Computed values

Within HSE06@PBE, the (111) facet of α-CaF₂ (15.7 Å thick) is found to have an ionization potential of 9.9 eV. Experiment gives CaF2 (Fm-3m) an ionisation energy of 11.96 eV (printed as work function, counted from valence band top).